Calculated properties

MgGeN2O8 in C2/m | LDA (remark: doubtful: it includes the strain energy of another functional's geometry) | E_form: -1.1 eV per atom
Au2LaSrP2 in #164 | vdW-DF3-opt2 | E_form: -1.0 eV per atom
NbGeAs in #107 | LDA | E_form: -0.5 eV per atom
Al2Cu3 in #139 | GGA-PBEsol | E_form: -0.2 eV per atom [lab value: Al2Cu3 (phase not stated): formation enthalpy -0.227 eV/atom (298 K)]
Cu2NiAl in #25 | optPBE-vdW | E_form: -0.2 eV per atom
InZnAu4La in #119 | SevenNet-l3i5 (machine-learned potential) | E_form: -0.5 eV per atom
SnMgRb2Se4 in #82 | GGA-PBEsol | E_form: -1.0 eV per atom
In4TiN5 in #119 | GGA-PBEsol | E_form: -0.2 eV per atom
Mo2Ge in #139 | BEEF-vdW | E_form: 0.0 eV per atom
BaSrSb2As2 in Pm | HSE (remark: doubtful: it includes the strain energy of another functional's geometry) | E_form: -0.8 eV per atom
AlNb2TiC2 in #194 | r²SCAN | E_form: -0.8 eV per atom
ZrMo4N4 in #87 | GGA-PBEsol | E_form: -0.6 eV per atom
ordered PbS0.6Se0.4 in #166 | GGA-PBEsol | E_form: -0.6 eV per atom
Ca6SSe5 in #12 | PET-OMat-S+D3(BJ) (machine-learned potential) | E_form: -2.1 eV per atom
ZnSbSe2S in #2 | LDA (remark: doubtful: it includes the strain energy of another functional's geometry) | E_form: -0.2 eV per atom
YCoIrGe2 in I-4m2 | LDA (remark: doubtful: it includes the strain energy of another functional's geometry) | E_form: -0.7 eV per atom
VTaCN in #164 | HSE | E_form: -0.6 eV per atom
SnHgPb2Se4 in #10 | HSE | E_form: -0.4 eV per atom
Ga3BSb4 in R3m | HSE (remark: doubtful: it includes the strain energy of another functional's geometry) | E_form: 0.0 eV per atom
CdSnO3 in P21/m | HSE | E_form: -1.4 eV per atom
SnTi3 in #223 | HSE | E_form: -0.3 eV per atom
Sr4SSe3 in Pmmm | r2SCAN+D3(BJ) | E_form: -2.4 eV per atom
Sr2Ag in I4/mcm | vdW-DF3-opt1 | E_form: -0.2 eV per atom
GaTa3 in #223 | mBEEF | E_form: -0.1 eV per atom
AgLaO in #129 | vdW-DF | E_form: -2.1 eV per atom
AuZrBr6 in #2 | rVV10 | E_form: -1.1 eV per atom
NiNbTa in #65 | HSE | E_form: -0.1 eV per atom
MgCa4 in #87 | GGA-PBEsol | E_form: 0.0 eV per atom
BiPd4Mn4Sb3 in #215 | PET-OMat-S (machine-learned potential) | E_form: -0.2 eV per atom
Cs4TeHI in #107 | r2SCAN+D3(BJ) (remark: doubtful: it includes the strain energy of another functional's geometry) | E_form: -1.2 eV per atom
GaNa4ICl4 in #12 | r2SCAN+rVV10 | E_form: -1.7 eV per atom
TiZrHfSe4S2 in #8 | LDA (remark: doubtful: it includes the strain energy of another functional's geometry) | E_form: -1.4 eV per atom